Compound  Symmetry  expt.  Functional  Rigidity modulus [GPa]  Young's modulus [GPa]
trigonal SrMg$_{2}$Sb$_{2}$ (strontium magnesium antimonide)  P$\bar{3}$m1  -  r2SCAN+rVV10  30  72
Zr2S  Pnnm  -  r2SCAN  70  179
trigonal Ti$_{3}$MoGa$_{2}$ intermetallic  P$\bar{3}$m1  -  r2SCAN  79  201
rhombohedral BaZr$_{4}$(AsO$_{4}$)$_{6}$  R$\bar{3}$  -  r2SCAN  36  87
SbSiTe3  R-3  -  r2SCAN+D3  14  35
rhombohedral Na$_{3}$NdBr$_{6}$ (sodium neodymium bromide)  R3  -  r2SCAN+rVV10  8  21
pseudobrookite-type Ga$_{2}$TiO$_{5}$  -  -  r2SCAN  72  193
hexagonal CaPdIn intermetallic  P$\bar{6}$2m  -  r2SCAN+rVV10  23  61
rhombohedral UHfZr$_{2}$C$_{4}$ (uranium hafnium zirconium carbide)  R3m  -  r2SCAN  144  352
tetragonal Sc$_{4}$GeTe$_{3}$  I4/mmm  -  r2SCAN  41  103
tetragonal GdBiTe (gadolinium bismuth telluride)  P4/nmm  -  r2SCAN  33  84
rhombohedral Cu$_{3}$TaSe$_{3}$S  R3m  -  r2SCAN+D4  26  65
monoclinic Ca$_{2}$TiWO$_{6}$ (calcium titanium tungsten oxide)  P2$_{1}$/c  -  r2SCAN+U+rVV10  87  228
tetragonal LaAu$_{2}$AlGe (lanthanum gold aluminum germanide)  P4/nmm  -  r2SCAN  45  119
Y4Sb3Se  Cmmm  -  r2SCAN  43  106
monoclinic Ag$_{2}$MgGeS$_{4}$  Pc  -  r2SCAN  16  45
tetragonal La$_{4}$Sn$_{2}$Sb (lanthanum tin antimonide)  I$\bar{4}$2d  -  r2SCAN  27  69
orthorhombic Ba$_{3}$ThS$_{7}$ (barium thorium sulfide)  Imm2  -  r2SCAN+rVV10  24  62
CaMnGe2O6  C2/c  -  r2SCAN+U  47  123
hexagonal Ta$_{5}$Si$_{3}$N  P6$_{3}$/mcm  -  PBEsol  133  337
orthorhombic Sc$_{3}$Co$_{3}$Al intermetallic  Cmcm  -  r2SCAN  39  104
monoclinic Ge$_{5}$Se$_{6}$  C2/m  -  r2SCAN  22  56
C49 TiSi$_{2}$  Cmcm  TiSi2 (C49, Cmcm): Young's modulus = 142 GPa (film, wafer curvature); TiSi2 (Fddd): shear modulus = 115 GPa  PBEsol  116  274
monoclinic ZnAlAsSe  Cc  -  r2SCAN+rVV10  35  90